As measured, InAs (F-43m) has a formation enthalpy of -0.304 eV/atom (298 K). Within TPSS, InAs (space group P-6m2) is found to have a formation energy of 0.22 eV/atom.

Within GGA-PBEsol, tetragonal Fe5Co2Pd intermetallic (space group I-4m2) (+0.5% biaxial strain in the (001) plane) is found to have a density of states within about 0.2 eV of the Fermi level of 0.953 states/eV per atom, a spin polarisation near the Fermi level of -57.20 %, a largest spin moment on one atom of 2.665 μB, an energy relative to the unstrained cell of 0.174 meV/atom and a mean in-plane stress, positive in tension of 0.732 GPa.

trigonal TiVMoN3 (titanium vanadium molybdenum nitride) (space group P3m1) was studied in GGA-PBEsol (remark: doubtful), where its density of states within about 0.2 eV of the Fermi level equals 0.511 states/eV per atom.

Within GGA-PBEsol, tetragonal ditantalum boride (space group I4/mcm) (+4.5% biaxial strain in the (001) plane, other dimensions held) is found to have a reflectance at 589 nm of 49.62 %, a refractive index at 589 nm of 3.802, an extinction coefficient at 589 nm of 2.670, a refractive index at 193 nm of 2.619 and an extinction coefficient at 193 nm of 2.322.

Within SevenNet-0 (machine-learned potential), tetragonal La2MnCo3P4 (lanthanum manganese cobalt phosphide) (space group P-4m2) (on the lattice of La2MnIr3P4) is found to have an elastic constant C44 of 24.78 GPa, a Poisson's ratio (Hill average) of 0.269, a longitudinal speed of sound in a polycrystal of 3.562 km/s, a transverse speed of sound in a polycrystal of 2.003 km/s and an elastic Debye temperature of 256.8 K.

Within GGA-PBEsol, PdAu4Ag3 (space group I4/mmm) (+1.2% biaxial strain in the (001) plane) is found to have a volume of 16.6 Å³/atom.

Within r2SCAN+D3(BJ), monoclinic C22H18B2 (space group P2_1/c) (remark: doubtful: the cell isn't fully relaxed) is found to have a hole mass (harmonic mean over directions) of 3.083 m_e.

Measurements on HgO (montroydite, Pnma) find a formation enthalpy of -21.71 kcal/mol (red form). HgO (space group P63mc) was studied in MS-PBEl, where its formation energy equals -0.07 eV/atom.